DFT results

Compound  Space group  System  expt.  Theory  Result
ruthenium  -  (0001) in-plane biaxial strain of +1.5%  -  r²SCAN  lowest zone-center optical phonon frequency (negative if imaginary) 191.3 cm⁻¹
SiGe2P4  P21/m  -  -  PET-OMAD-S (machine-learned potential)  lowest zone-center optical phonon frequency (negative if imaginary) -109.9 cm⁻¹
lanthanum yttrium oxide  P3m1  under 20 GPa  -  GGA-PBEsol  lowest zone-center optical phonon frequency (negative if imaginary) 145.9 cm⁻¹; ⟨ε_∞⟩ 4.915
hexagonal lanthanum oxide  -  +0.75% strain applied along the [1-100] axis  -  MACE-MPA-0 (machine-learned potential)  lowest zone-center optical phonon frequency (negative if imaginary) 90.44 cm⁻¹
cubic barium stannate  -  -0.75% strain applied along the [110] axis  -  PET-OMat-S (machine-learned potential)  lowest zone-center optical phonon frequency (negative if imaginary) 117.1 cm⁻¹
ordered InP0.5As0.5  P-4m2  (001) in-plane biaxial strain of -1.2%  -  GGA-PBEsol  lowest zone-center optical phonon frequency (negative if imaginary) 56.28 cm⁻¹
α-tungsten disilicide  -  -  -  GGA-PBE  lowest zone-center optical phonon frequency (negative if imaginary) 256.9 cm⁻¹
zinc-blende GeC  F-43m  +3.6% uniaxial strain along [111], other dimensions held  -  GFN1-xTB (tight binding)  lowest zone-center optical phonon frequency (negative if imaginary) 537.9 cm⁻¹
hexagonal diamond silicon  P6_3/mmc  -  -  optB86b-vdW  lowest zone-center optical phonon frequency (negative if imaginary) 98.33 cm⁻¹
tetradymite-type Sb2SeTe2  -  (0001) in-plane biaxial strain of -0.8%  -  vdW-DF-C09  lowest zone-center optical phonon frequency (negative if imaginary) 52.33 cm⁻¹
MoSSe  P63mc  +1.6% uniaxial strain along [1-100]  -  PET-OMat-S+D3(BJ) (machine-learned potential)  lowest zone-center optical phonon frequency (negative if imaginary) 26.61 cm⁻¹
HfPbSi2O8  I-4m2  -  -  MACE-MPA-0 (machine-learned potential)  lowest zone-center optical phonon frequency (negative if imaginary) 117.6 cm⁻¹
HfNbCr2Al2C2  P3m1  -  -  SevenNet-l3i5 (machine-learned potential)  lowest zone-center optical phonon frequency (negative if imaginary) 59.87 cm⁻¹
tin dioxide  I4_1/amd  using the TiO2 cell parameters  unstrained SnO2 (cassiterite, P42/mnm): refractive index = 2.045 (single crystal, at 589 nm, mean of principal indices), size of the birefringence = 0.096 (at 589 nm, mean value, natural mineral); unstrained SnO2 (rutile, P42/mnm): electronic permittivity = 4 (directional average)  GGA-PBE  lowest zone-center optical phonon frequency (negative if imaginary) 85.63 cm⁻¹; ⟨ε_∞⟩ 3.568; isotropically averaged refractive index n(λ → ∞) 1.889; optical anisotropy Δn (n_e − n_o) 0.031
W3Ag  P2/m  -  -  EAM (force field)  lowest zone-center optical phonon frequency (negative if imaginary) 83.85 cm⁻¹
ordered Si0.5Ge0.5  Cm  -  -  PET-OMat-S (machine-learned potential)  lowest zone-center optical phonon frequency (negative if imaginary) 60.87 cm⁻¹